Simulation summary

| Formula | Case | Functional | Remark | Energy of the heaped or upright form less the flat-lying form [eV] |
|---|---|---|---|---|
| supported Mo_3 cluster on bare m-HfO2(-111) | unreacted adsorbed state | rev-vdW-DF2 | the same calculation in r2SCAN+rVV10 missed its lab check; a much lower form may have been missed; the flat form isn't level | 1.26 |
| iridium cluster (n = 3) on a bare ZrN(100) substrate | unreacted adsorbed state | RPBE | the same calculation in r2SCAN+rVV10 missed its lab check; the program warned about an electronic state | -0.58 |
| cluster of 5 Rh atoms on a MoS2 monolayer | unreacted adsorbed state | r²SCAN+rVV10 | this method missed its lab check | -0.48 |
| a 4-atom Mo cluster on bare TiC(100) | unreacted with the surface | DFT-PBEsol | the same calculation in r2SCAN+rVV10 missed its lab check | 3.02 |
| Nb ad-cluster of 5 atoms on Ru(0001) | unreacted adsorbed state | r²SCAN+rVV10 | this method missed its lab check | 1.70 |
| a 3-atom Mo cluster on monolayer h-BN | unreacted with the surface | r²SCAN+rVV10 | this method missed its lab check | 0.52 |
| 3-atom Ti cluster on the bare, p(2×2)-reconstructed Si(100) surface with buckled dimers | unreacted adsorbed state | r²SCAN+rVV10 | this method missed its lab check; may include a change of the surface itself; an atom lies within the surface; rests on an intact structure that is metastable against reacting with the surface; the flat form isn't level | 1.05 |
| Mo ad-cluster of 5 atoms on Ir(111) | unreacted adsorbed state | DFT-PBEsol | the same calculation in r2SCAN+rVV10 missed its lab check | 1.42 |
| α-Al2O3(0001)-supported Ir_5 cluster (bare support) | unreacted adsorbed state | rev-vdW-DF2 | the same calculation in r2SCAN+rVV10 missed its lab check; the flat form isn't level | -0.13 |
| a 4-atom Pd cluster on bare WC(0001), ending in W | unreacted with the surface | RPBE | the same calculation in r2SCAN+rVV10 missed its lab check; a larger cell may hold a lower, longer shape | 1.76 |
| 6-atom In cluster on α-SiO2(101) (cristobalite) with a surface F density of 4.9 nm⁻² | unreacted adsorbed state | HSE06+D3(BJ)//r²SCAN+rVV10 | the same calculation in r2SCAN+rVV10 missed its lab check; the flat form isn't level | -0.25 |
| a 4-atom Ir cluster on bare MgO(100) | unreacted with the surface | r²SCAN+rVV10 | this method missed its lab check; the flat form isn't level | -0.97 |
| Pt ad-cluster of 6 atoms on Mo(110) | unreacted adsorbed state | DFT-PBEsol | the same calculation in r2SCAN+rVV10 missed its lab check | 2.37 |
| nickel cluster (n = 6) on a graphene support | unreacted adsorbed state | r²SCAN+rVV10 | this method missed its lab check | -1.93 |
| a 5-atom Ag cluster on Cu(111) | unreacted with the surface | RPBE | the same calculation in r2SCAN+rVV10 missed its lab check | 0.25 |
| 5-atom Ag cluster on the bare, p(2×2)-reconstructed Ge(100) surface with buckled dimers | unreacted adsorbed state | DFT-PBEsol | the same calculation in r2SCAN+rVV10 missed its lab check; may include a change of the surface itself; an atom lies within the surface | 0.70 |
| iridium cluster (n = 2) on a bare AlN(10-10) substrate | unreacted adsorbed state | DFT-PBEsol | the same calculation in r2SCAN+rVV10 missed its lab check | 1.69 |
| copper cluster (n = 3) on a bare GaAs(110) substrate | unreacted adsorbed state | r²SCAN+rVV10 | this method missed its lab check; an atom lies within the surface | 0.01 |
| cluster of 2 Ni atoms on a MoSe2 monolayer | unreacted adsorbed state | rev-vdW-DF2 | the same calculation in r2SCAN+rVV10 missed its lab check; rests on an intact structure that is metastable against reacting with the surface | 1.16 |
| ruthenium cluster (n = 4) on a bare TaC(100) substrate | unreacted adsorbed state | RPBE | the same calculation in r2SCAN+rVV10 missed its lab check; its magnetic state differs between methods | 0.69 |
| rhodium cluster (n = 2) on a bare TiN(100) substrate | unreacted adsorbed state | DFT-PBEsol | the same calculation in r2SCAN+rVV10 missed its lab check | 2.13 |
| Sb_3 on clean distorted-cubic TaN(100) | unreacted adsorbed state | DFT-PBEsol | the same calculation in r2SCAN+rVV10 missed its lab check; a soft, vacancy-free slab, unlike the real crystal | 1.44 |
| Au ad-cluster of 2 atoms on W(110) | unreacted adsorbed state | RPBE | the same calculation in r2SCAN+rVV10 missed its lab check | 1.54 |
| 3-atom W cluster on bare β-Si3N4(0001) | unreacted adsorbed state | rev-vdW-DF2 | the same calculation in r2SCAN+rVV10 missed its lab check; the surface is metastable, as it has a lower form | 0.59 |